First-principles data

metal-ferroelectric-metal stack of (001)-oriented Pca2_1 Hf₀.₅Zr₀.₅O₂ and W(001) electrodes at zero bias, 8 cation planes thick, ordered alloy, bcc W strained to fit the film, abrupt single-domain model, polarization counted from cubic fluorite, at the interface that the polarization points toward | r²SCAN+rVV10 (remark: not checked against measurements; the electrode is strained by up to 5.2%) | interplanar distance from the film's interfacial cation layer to the nearest electrode plane: 2.38 Å | buckling Δz of the first electrode plane: 0.22 Å | electrode Bader charge (half nearest the interface): 0.49 e/nm² | average net charge on the film's outermost oxygen atoms from Bader analysis: -1.29 e | maximum vertical offset Δz of the film's O from its outermost cations (positive toward the electrode): 0.69 Å